We ran r²SCAN on the (0001) surface of Co4Be2Ge3 (R-3m) (no spin) and found that its γ$_{surf}$ is 1.00 J/m².
We ran r²SCAN on the (10-11) surface of TiBeSi (P63/mmc) and found that its γ$_{surf}$ is 2.19 J/m².
We ran r²SCAN on the (211) surface plane of InAl$_{3}$P$_{4}$ (I$\bar{4}$2m) and found that its γ$_{surf}$ is 1.14 J/m².
We ran r²SCAN on the (001) surface plane of Cs$_{5}$SiBiAs$_{2}$ (Pnma) and found that its γ$_{surf}$ is 0.13 J/m².
We ran r²SCAN on the (001) surface plane of CaAg$_{4}$Al$_{8}$Si (P4mm) and found that its γ$_{surf}$ is 1.03 J/m².
When the (114) surface plane of zirconium monosilicide (ZrSi) (I4$_{1}$/amd) is calculated with r²SCAN, the γ$_{surf}$ is 1.81 J/m².
We ran r²SCAN on the (111) surface plane of Fe$_{5}$SiB$_{2}$ (I4/mcm) and found that its γ$_{surf}$ is 2.47 J/m².
We ran r²SCAN on the (10$\bar{1}$0) surface plane of Sn$_{2}$SbTe$_{3}$ (P$\bar{3}$m1) and found that its γ$_{surf}$ is 0.10 J/m².